compound, space group, system, functional, remark, result, measured
CoNi2Al3, P4/mmm, -, OFR2, -, enthalpy of formation -0.64 eV per atom, -
BaMnAs, P4/nmm, at 4.5 GPa, DFT-LDA, -, electronic density of states near the Fermi level (within about 0.2 eV) 0.557 states/eV per atom; DOS spin polarization near EF -32.10 %; largest local spin magnetic moment μ_spin 1.738 Bohr magnetons, -
tetragonal germanium carbide, P-4m2, fixed SiC cell, HSEsol, -, electronic density of states near the Fermi level (within about 0.2 eV) 0.209 states/eV per atom, -
triclinic CaAgAuSiTe3Se, P1, -, r2SCAN meta-GGA, -, enthalpy of formation -0.58 eV per atom, -
Zn2GaMg, Pmma, "+2% uniaxial strain along [001], other dimensions held", r2SCAN meta-GGA, -, average nearest-neighbor distance 2.749 Å; min. Mg–1NN distance 2.852 Å; distance from Mg to its farthest first-shell neighbor 3.142 Å, -
Mn2Rh3Ge, P63/mmc, -, DFT (PBEsol), not the ground state, bulk elastic modulus 180 GPa, -
Pd5Sn, C2/m, -, OFR2, -, electronic density of states near the Fermi level (within about 0.2 eV) 0.603 states/eV per atom, -
cubic UNi4In, F-43m, -, DFT (PBEsol), -, a-axis lattice constant 6.920 Å; volumetric mass density 11.78 g/cm³; average nearest-neighbor distance 2.578 Å, a = 6.89 Å (UNi5 type)
hexagonal Cs4RbKSb2, P-62m, -, DFT (PBEsol), -, average volume per atom 49.7 A^3/atom, -
hexagonal GaAlTe2, P-6m2, -, HSE06+D3, -, bulk elastic modulus 20 GPa, -
hexagonal ZrCu2Pb, P63/mmc, fixed ZrCu2Sn cell, r2SCAN meta-GGA, -, electronic density of states near the Fermi level (within about 0.2 eV) 0.216 states/eV per atom, -
Ni3Si, Pm-3m, +1% biaxial strain in the (110) plane, DFT-LDA, -, calculated band gap 0.00 eV, "unstrained Ni3Si (Pm-3m): band gap = 0 eV (metallic, no gap)"
tetragonal B2In3N4P, I-4m2, -, GW (G₀W₀@HSE06), -, calculated band gap 0.87 eV, -
trigonal TiNb3S4Se4, P3m1, -, r2SCAN+D3(BJ), doubtful: two programs disagree under rVV10, net spin moment 0.21 μB per atom, -
cubic Mo2CrMn, Fm-3m, -, SevenNet-l3i5 (machine-learned potential), -, lowest optical phonon frequency at Γ (imaginary shown as negative) -122.9 cm^-1, -
monoclinic copper germanium sulfide, -, "(100) plane strained biaxially by -3%, remaining dimensions unchanged", r2SCAN meta-GGA, -, directionally averaged hole effective mass (harmonic mean) 0.366 mₑ; average in-plane stress (σxx + σyy)/2 (tensile > 0) -6.806 GPa, -
Cr5Ir, P4/mmm, -3% biaxial strain in the (100) plane, DFT (PBEsol), -, average volume per atom 11.3 A^3/atom, -
InAl7As7P, Cm, -, HSE06 hybrid DFT, -, calculated band gap 2.00 eV, -
tetragonal Mn2FePt2CoAl2, P-4m2, -, AM05, -, electronic density of states near the Fermi level (within about 0.2 eV) 0.406 states/eV per atom; DOS spin polarization near EF 85.98 %; largest local spin magnetic moment μ_spin 3.153 Bohr magnetons, -
Cs2TlRhCl6, Fm-3m, -, revM06, -, average volume per atom 30.8 A^3/atom, -
tetragonal WCu3Ni4, I4/mmm, -, MACE-MPA-0 (machine-learned potential), -, GH 76.90 GPa; Hill Young's modulus EH 200.9 GPa; elastic modulus C11 255.0 GPa; elastic modulus C12 142.1 GPa; elastic modulus C13 143.9 GPa; elastic modulus C33 199.0 GPa, -
monoclinic RuInO4, P21/c, -, r2SCAN meta-GGA, -, electronic density of states near the Fermi level (within about 0.4 eV) 0.216 states/eV per atom; DOS spin polarization near EF 49.86 %; largest local spin magnetic moment μ_spin 1.944 Bohr magnetons, -
YAgSe2, P-421m, -, HSE06 hybrid DFT, -, calculated band gap 1.89 eV, -
orthorhombic Pd4NiCoSn2, Pmmm, -, SevenNet-0 (machine-learned potential), -, lowest optical phonon frequency at Γ (imaginary shown as negative) 64.51 cm^-1, -